Compound, System, Functional, Remark, Result
reaction Ru(PhEt)* + O* → Ru* + cyclo[C(CH2CH3)CH(O)CHCHCHCH]* on Ru(10-15), PhEt: ethylbenzene, rev-vdW-DF2, "this method missed its lab check; the barrier may be too low, as DFT didn't follow the whole path; a much lower path may exist; only an estimate, as no saddle converged", activation energy relative to the separately adsorbed reactants 3.13 eV
the reaction acac* + N2H4* → Hacac* + NH2NH* on Mo(111), "Hacac: acetylacetone (enol), acac: acetylacetonate", RPBE//rev-vdW-DF2, -, activation energy relative to the separately adsorbed reactants 0.71 eV
elementary step CH₂CHCHO* + O* → CH₂CHCO* + OH* on Rh(111), -, rev-vdW-DF2, this method missed its lab check, activation energy relative to the separately adsorbed reactants 1.50 eV
reaction Ir(hfac)* + O* → Ir(CF3C(O)CC(CF3)O)* + OH* on Ir(211), hfac: hexafluoroacetylacetonate, optB88-vdW//rev-vdW-DF2, the same calculation in rev-vdW-DF2 missed its lab check, activation energy relative to the separately adsorbed reactants 1.37 eV
surface reaction Al(N(CH₃)₂)3(ads) + RhF₆(ads) → Al(N(CH₃)₂)3F(ads) + RhF₅(ads) on Al/Rh-terminated RhAl(110), -, optB88-vdW//rev-vdW-DF2, "the same calculation in rev-vdW-DF2 missed its lab check; the path may rise further; a lower minimum lies just before the saddle; only an estimate, as no saddle converged; further bonds break past the saddle; the top lies below the separated reactants or products", activation energy relative to the separately adsorbed reactants -1.36 eV
Langmuir–Hinshelwood step TiF₂* + H* → TiF* + HF* on the Al-terminated (110) face of γ-TiAl, -, optB88-vdW//rev-vdW-DF2, "the same calculation in rev-vdW-DF2 missed its lab check; the saddle is only one stage's, and another may be higher; DFT didn't follow the whole path", activation energy relative to the separately adsorbed reactants 2.84 eV
reaction SiCl* + H* → HCl* + Si* on Si-terminated tetragonal MoSi2(112) precovered with 14.5 O per nm², supercell area of 1.24 nm², r2SCAN+rVV10//rev-vdW-DF2, "the same calculation in rev-vdW-DF2 missed its lab check on clean surfaces' barriers; the surface itself rearranges; the layer rearranges into a higher form than its reference, and a lower one may exist; the layer has a lower arrangement that the search missed; the barrier may be too high, as the path starts above the reactants' lowest state; may include a further rebuilding of the surface", activation energy relative to the separately adsorbed reactants 3.25 eV; activation energy of the reverse reaction from the separately adsorbed products 0.68 eV